{"compound": "YFe2SiP", "space_group": "I4mm", "method": "HSE06", "V/N [A^3/atom]": 13.9}